Simulation summary

CaPtP in #194, (11-20)-oriented surface, slab thickness = 4.0 Å / PBEsol / specific surface energy 1.24 J m⁻²
SrZn2F6 in #162, (11-20)-oriented surface, slab thickness = 10.6 Å / BEEF-vdW (remark: doubtful: it includes the strain energy of another functional's geometry) / specific surface energy 0.54 J m⁻²
NaHgF3 in #161, (11-20)-oriented surface, slab thickness = 11.7 Å / PET-MAD-S 1.6 (machine-learned potential) / specific surface energy 0.34 J m⁻²
Ti4MoIr5 in #123, (110)-oriented surface, slab thickness = 8.1 Å / r2SCAN+SOC (remark: doubtful: it includes the strain energy of another functional's geometry) / specific surface energy 2.56 J m⁻²